DFT results

[SevenNet-l3i5 (machine-learned potential)] BaSrSnO4 [Cmc2_1, #36]: energy of formation = -2.35 eV/atom
[vdW-DF2] Ru2CoAl3 [P-3m1, #164], Ag substituting for Ru (Ag(Ru)), on 1 of 12 sublattice sites (remark: doubtful: it includes the strain energy of another functional's geometry): substitution energy = 1.08 eV
[r²SCAN+D3(BJ)] GaB4P5 [Imm2, #44], neutral vacant P site (Va(P)) (next to 2 B and 2 Ga), 30-site supercell, all Δμ = 0 relative to the elemental phases: defect formation energy = 2.12 eV
[DFT-HSE06] Ga8AsSb7 [Amm2, #38], neutral As-on-Sb antisite (As(Sb)) (site 1 of 4), 32-atom host supercell: computed widest gap near the Fermi level = 0.547 eV, computed gap between filled and empty levels = 0.547 eV